Calculated properties

Sn3Si [P21/c] by r2SCAN -> heat of formation 0.07 eV per atom
GaMn$_{6}$Nb$_{3}$Ge$_{2}$ [Immm, #71] by r2SCAN -> heat of formation -0.16 eV per atom
BiTe2 [P-1], no spin by r2SCAN+rVV10 -> heat of formation -0.19 eV per atom
SnPdCoHf [F$\bar{4}$3m, #216] by r2SCAN+rVV10 -> heat of formation -0.49 eV per atom
ScLaSiO$_{5}$ [P$\bar{1}$, #2] by r2SCAN -> heat of formation -3.58 eV per atom
WScAs$_{3}$ [P$\bar{1}$, #2] by r2SCAN+rVV10 -> heat of formation -0.60 eV per atom
NbEuPrSrO$_{6}$ [P$\bar{1}$, #2] by r2SCAN -> heat of formation -3.27 eV per atom
AlCo$_{4}$Ce [Cmmm, #65] by r2SCAN -> heat of formation -0.17 eV per atom